DFT results

According to r²SCAN+rVV10, a neutral S atom on N's site in GaN (000-1) face covered with adsorbed hydrogen (3/4 ML H, 1.05 nm² supercell) (remark: its electronic state is in doubt; the polar slab has an unscreened field) has a Bader charge of the S atom (in the top atomic layer (a threefold site)) of -1.03 e and a net Bader charge on the S atom, fifth atomic layer of -1.06 e.